a single W adatom at a B step (with a triangular microfacet) of Pd(111)
functional: PBEsol
remark: the same calculation in r2SCAN+rVV10 missed its lab check on barriers; the adatom is metastable, as it's lower once it enters or rearranges the surface; it may sink or react before it hops; the program warned about an electronic state
hopping barrier along the step's foot: 0.323 eV

quartz (silicon(IV) oxide) in P3_221, Tc_Si center, total magnetization (μB): 2 for q = +1, 1 for q = 0
functional: r2SCAN + one-dimensional multiphonon theory with HSE06 coupling
remark: the spin is unsure; other routes probably dominate; such values missed their lab check badly, and real capture can be far faster
direct multiphonon capture cross-section at 300 K (hole capture at charge 0): 1.5e-21 cm²

dissociation of adsorbed HCOOH to adsorbed HCO and OH on the Mo(110) surface with N(CH3)2 preadsorbed at a coverage of 2.7 nm⁻², supercell area of 1.12 nm²
functional: harmonic transition-state theory on RPBE//rev-vdW-DF2
log10 of the forward rate constant in s⁻¹ (200 °C): 11.9
log10 of the forward rate constant in s⁻¹ (300 °C): 12.1
log10 of the forward rate constant in s⁻¹ (400 °C): 12.3
log10 of the backward rate constant in s⁻¹ (300 °C, per site at unit coverages): -2.3

CoCl2* → CoCl* + Cl* on Co-precovered Al/Co-terminated CoAl(110) (17.6 Co/nm²), supercell area of 0.91 nm²
functional: rev-vdW-DF2
remark: this method puts whole depositions too far uphill; it may split as it lands; an adsorbed state may be short-lived
reaction energy (each species adsorbed separately): -0.22 eV

bare Ge(100), with buckled dimers (p(2×2)), intact adsorbed HNMe2, coverage 0.78 per nm²
functional: r2SCAN on r2SCAN+rVV10 geometries
shift of the vacuum level by the adsorbate (relative to the adsorbate-free surface): -0.84 eV

rupture of the silicon–carbon bond of the low-k organosilicate model compound Si(OH)2F-CH3 by the combined action of HF and H3O⁺ in an aqueous medium, reactants plus 3 explicit H2O, preformed etchant complex conc. 1 M, associative mechanism
functional: r2SCAN-D4/SMD//B3LYP-D4
remark: this method missed its lab check; the change with temperature is unreliable
log10 of the Eyring rate per bond in s⁻¹ (80 °C, 1 mol/L of preassociated etchant): -8.9

the product complex of the gas-phase ligand exchange BBr3 + Al(CH3)2Cl → BBr2Cl + Al(CH3)2Br, singlet
functional: PW6B95-D3(BJ)//ωB97X-D3(BJ)
remark: not checked against measurements
enthalpy at 298 K relative to the separated reactants: -44.3 kJ/mol

uncovered Ta(110) surface, reaction WCl5 → WCl4* + Cl* (dissociative adsorption), 1.23 nm² supercell
functional: rev-vdW-DF2//r2SCAN+rVV10
remark: not checked against measurements
adsorption energy before reaction (negative if bound): -6.91 eV
reaction energy (from the separated reactants to the product, at the best site found): -7.65 eV

reaction Co(EtCp)2(g) + 14 NH3(g) → Co(s) + 14 HCN(g) + 23 H2(g)
functional: optB88-vdW//rev-vdW-DF2
remark: this method missed its lab check, putting depositions too far uphill
electronic reaction energy: 28.87 eV
reaction free energy with each gas at 1 bar (200 °C): 9.50 eV
reaction free energy with each gas at 1 bar (300 °C): 6.57 eV
reaction free energy with each gas at 1 bar (400 °C): 3.59 eV

wurtzite zinc monoxide, Mn_Zn center, defect conc. 1E20/cm3, q = +1, 4 unpaired e⁻, excl. free-carrier scattering
functional: r2SCAN + T-matrix and Boltzmann transport
remark: this method missed its lab check on dopants that give free carriers; the defect's scattering is probably a little low; leaves out scattering by the defect's spin or reorientation; the longest shear waves are probably too slow
mean phonon-defect scattering rate from the force-constant change alone (0.5 THz): 0.082 ns⁻¹
mean phonon-defect scattering rate from the force-constant change alone (1 THz): 0.88 ns⁻¹

MFM capacitor at V = 0 (film: Pca21 Hf0.5Zr0.5O2 (001), both electrodes: TaN (111) with Ta termination), 8 cation planes thick, ordered alloy, rock-salt TaN strained to fit the film, abrupt single-domain model, polarization counted from cubic fluorite, with 1 O removed for each outermost cation at its top interface, polarized away from the top interface
functional: r2SCAN+rVV10
remark: the same calculation in HSE06 missed its lab check
electron barrier (interface that the polarization points away from): 1.53 eV
electron barrier (interface that the polarization points toward): 1.85 eV
hole barrier (interface that the polarization points away from): 3.09 eV
hole barrier (interface that the polarization points toward): 2.77 eV

the gas-phase dissociative electron attachment e⁻ + MgCp(SiMe3) → MgCp⁻ + SiMe3
functional: ωB97M-V//ωB97X-D3(BJ)
remark: not checked against measurements
thermochemical threshold energy at 0 K: 1.55 eV

gas-phase dissociation CoCp(C2Me2)(CO)⁻ (rearranged) → Co(C2Me2)(CO)⁻ + Cp, C2Me2: 2-butyne
functional: ωB97M-V//ωB97X-D3(BJ)
remark: not checked against measurements; the double hybrid and the other functionals disagree; a ground state's spin is unsure
dissociation energy at 0 K: 3.27 eV

gas-phase dissociative ionization e⁻ + As(NMe2)3 → As(NMe2)2 + NMe2⁺ (rearranged) + 2 e⁻
functional: B2GP-PLYP-D3(BJ)//ωB97X-D3(BJ)
remark: not checked against measurements
thermochemical threshold energy at 0 K: 8.18 eV

a-InGaZnO (In:Ga:Zn = 4:1:1), O atom (bonded to 1 In, 1 Ga and 1 Zn; 3.51 Å from the defect) at interstitial H (charge -1; as a hydroxyl; nearest metals Ga at 2.4 Å, In at 2.7 Å, In at 2.7 Å, In at 2.9 Å and In at 3.1 Å)
functional: LAK on r2SCAN geometries
remark: such values missed their lab check; a learned potential made the glass; metals trap two of the electrons, and in HSE06 such forms are almost never as stable as charge +1; includes a lasting rearrangement of the glass
quadrupole coupling C_Q of ¹⁷O: 2.99 MHz

4H-SiC in P63mc, C on Si's site next to Mg on Si's site, 4H polytype, charge -1, spin 1/2, on the quasi-cubic site of Si and the quasi-cubic site of Si, about C1 symmetry
functional: PBEsol on HSE06 geometries
net spin on all the C atoms: 0.88 electrons
net spin on all the Mg atoms: 0.05 electrons
net spin on all the Si atoms: 0.06 electrons

a-InGaO (In:Ga = 1:5), O atom (bonded to 3 Ga; 3.06 Å from the defect) at an O vacancy (charge +2; the missing O was bonded to 3 Ga; nearest metals Ga at 1.9 Å, Ga at 2.2 Å, Ga at 2.8 Å, Ga at 3.0 Å and Ga at 3.3 Å)
functional: LAK on r2SCAN geometries
remark: such values missed their lab check; a learned potential made the glass; includes a lasting rearrangement of the glass
quadrupole coupling C_Q of ¹⁷O: 4.58 MHz

a-GaZnO (Ga:Zn = 2:1), O atom (bonded to 2 Ga; 3.47 Å from the defect) at an O vacancy (charge 0; the missing O was bonded to 2 Ga and 1 Zn; nearest metals Ga at 1.7 Å, Zn at 1.7 Å, Ga at 2.4 Å, Ga at 3.2 Å and Ga at 3.5 Å)
functional: LAK on r2SCAN geometries
remark: such values missed their lab check; a learned potential made the glass
quadrupole coupling C_Q of ¹⁷O: 4.18 MHz

bare WC(0001), ending in W, ordered monolayer of the amine C12H27N (R-NH2 → RNH2*, R = dodecyl), 4.55 molecules per nm², 1 per cell
functional: optB88-vdW on rev-vdW-DF2 geometries
remark: not checked against measurements
reaction energy per molecule (from the uncoated surface and the gas, negative if favourable): -2.46 eV

adsorbed NbI5 on Si-terminated NbSi2(10-12) carrying 9.8 pre-adsorbed H per nm², supercell area of 1.53 nm²
functional: optB88-vdW//rev-vdW-DF2
remark: the same calculation in rev-vdW-DF2 missed its lab check on clean surfaces; the surface itself rearranges; the layer rearranges into a higher form than its reference, and a lower one may exist
adsorption energy (negative if bound): -2.31 eV

single Sc-for-Ni substitution (site depth 4.4 Å) in Ni-terminated δ-Ni2Si(100), lattice parameters b < a < c
functional: BEEF-vdW on rescaled rev-vdW-DF2 geometries
remark: the same calculation in rev-vdW-DF2 missed its lab check on pure metals; the clean slab may be magnetic
substitution energy (Sc taken from solid Sc, Ni returned to ferromagnetic solid Ni): 0.23 eV

rutile MgF2 in P42/mnm, interstitial W
functional: r2SCAN
distance from the W atom to its nearest neighbour, F (charge -2): 2.30 Å

amorphous In-Ga oxide (In:Ga = 1:2), O atom (bonded to 1 In and 2 Ga; 2.92 Å from the defect) at interstitial H (charge +1; as a hydroxyl; nearest metals Ga at 2.5 Å, In at 2.6 Å, Ga at 2.7 Å, Ga at 2.8 Å and In at 3.2 Å)
functional: r2SCAN
remark: not checked against measurements; a learned potential made the glass; without the cell's charged background, about 0.2 eV higher per unit of positive charge; with the core hole its sign may differ
initial-state O 1s binding-energy shift (relative to its element's mean in the defect-free film): 0.09 eV
initial-state O 1s binding-energy shift (relative to the same atom without the defect): 0.13 eV

an O vacancy with added NH near the interface of amorphous HfO2 on amorphous InGa3Zn2O8, 0.2 Å into the amorphous HfO2 from interface 1
functional: HSE06
remark: one site in one model; the glass itself may hold the carrier; the passivant doesn't stay bonded at the defect; includes a wider rearrangement of the stack; this method missed its lab check
transition level above valence band of amorphous InGa3Zn2O8 (+5/+4): 1.88 eV
transition level above valence band of amorphous InGa3Zn2O8 (+4/0): 2.69 eV